Computed values

gaseous Ga(OH)2, name: dihydroxogallium; B2GP-PLYP-D3(BJ)//ωB97X-D3(BJ) (remark: not checked against measurements); vertical IP 8.72 eV; IP_ad 7.74 eV; EA_v 1.55 eV; adiabatic electron affinity (AEA) 2.02 eV; vertical electron detachment energy of the anion 2.45 eV
cadmium-doped Hf0.5Zr0.5O2 in the polar Pca2_1 phase, Cd on 3.12% of cation sites with compensating V_O on 1.56% of O sites, fully relaxed Zr16Hf15CdO63 supercell, one special quasi-random structure; r2SCAN+rVV10; ε_r^S (static, mean) 22.9; ε_a at fixed strain (static, long axis) 20.1; static dielectric tensor component ε_22 at constant strain 24.2; static dielectric constant parallel to the polarization axis c at constant strain 24.4